Simulation summary

Rb$_{2}$Mg$_{2}$SbAs [P4mm] by r2SCAN → E$_{f}$ -0.77 eV atom⁻¹
PbSnSe$_{2}$ [Amm2] by vdW-DF3-opt2 → layer exfoliation energy 31.5 meV/Å^2
Na2LaInPb4 [I4/mmm], (101) surface by r2SCAN+rVV10 → surface formation energy 0.64 J/m^2
Ba$_{3}$TeO$_{6}$ [P2$_{1}$/c] by HSE06 → calculated E$_{g}$ 5.26 eV
(01$\bar{1}$2) W$_{2}$Pt$_{2}$C surface [P$\bar{3}$m1] by r2SCAN → WF 4.74 eV
MgAlF$_{5}$ [C2/c] by r2SCAN → net spin moment 0.00 Bohr magnetons per atom
CaSi2B2O8 [P-1] by DD-RSH-CAM → calculated E$_{g}$ 10.19 eV
Rb$_{4}$La$_{4}$Ta$_{6}$ReSbO$_{28}$ [P1] by r2SCANh → E$_{f}$ -2.96 eV atom⁻¹
gamma2-Mn5Al8 [R3m] by r2SCAN → maximum local moment m$_{max}$ 3.29 μB, saturation magnetisation μ_0M_s 0.23 T, absolute value of the spin polarization at E$_{F}$ 18 %
TiVMoN3 [P21/m], (101) surface by r2SCAN → WF 3.50 eV
MgTi4C3N2 [C2/m] by r2SCAN → ρ 4.65 g/cc, energy relative to the most stable decomposition products 64 meV/atom, cohesive energy per atom 6.45 eV atom⁻¹, Fermi-level density of states 0.09 per eV per atom
NaCu3HfSnO6 [C2] by r2SCAN → ρ 6.25 g/cc, cohesive energy per atom 5.10 eV atom⁻¹